Simulation summary

r2SCAN meta-GGA predicts that B₂Nb₂Ru₅Ta (P4/mbm) has a field gradient Vzz (Ta) of -10.3 ×10²¹ V/m², a field gradient's asymmetry (Ta) of 0.00, a quadrupole coupling size (Ta) of 793 MHz, a highest NQR line (Ta) of 170 MHz, a field gradient Vzz (Nb) of -5.45 ×10²¹ V/m² and a field gradient's asymmetry (Nb) of 0.60.